First-principles data

Q: What does DFT (LDA) give for trigonal Zn3BeS4 in P3m1, #156?
A: The ΔEf is -0.95 eV per atom.